DFT results

rhombohedral ZnHfP2 in R3m, no. 160, at 1 gigapascals | PBE | calculated direct band gap 1.508 eV
orthorhombic Sn3GeO8 in Cmmm, no. 65 | r2SCAN | mean atomic volume 11.4 Å³ per atom
HfPtS2Te2, atomically thin sheet, uniaxial strain of +0.75% parallel to the shortest primitive vector | PET-OMat-S (machine-learned potential) | energy relative to the unstrained structure 0.373 meV per atom | 2D uniaxial stress σ (positive in tension) 0.429 N/m
NaLiCr2F8 in Immm | HSE06 | magnetic moment per atom 0.50 μB/atom
Cu3SbS4 in I-43m, on the lattice of Na3SbS4 | HSE06 | calculated direct band gap 1.920 eV [observed: unstrained Cu3SbS4 (famatinite, I-42m): band gap = 0.74 eV (298 K)]
monoclinic W3NbSi8 in C2/m, no. 12 | PET-OMat-S (machine-learned potential) | bulk modulus K 205 GPa
orthorhombic YSc2InN4 in Pmm2, no. 25 | rSCAN | calculated bandgap energy 1.16 eV
Ga2AlP3 in I-4m2 | PBEsol | bulk modulus K 86 GPa
monoclinic Pb2Sn4Se3Te3 in P2/m, no. 10, -3.6% (001) biaxial strain | LDA | mean atomic volume 27.5 Å³ per atom
Ti3C2Sn MAX phase in P63/mmc | rSCAN | mean density of states in a window of roughly ±0.4 eV centred on EF 0.326 states/eV per atom
Ni9Sn2Sb in I4/mmm, +3% uniaxial strain along [100] | PBE | energy relative to the unstrained structure 4.286 meV per atom | σ_uniaxial (tensile > 0) 3.419 GPa
cubic perovskite AlBiO3 in Pm-3m | r2SCAN+SOC | me* 0.22 m_0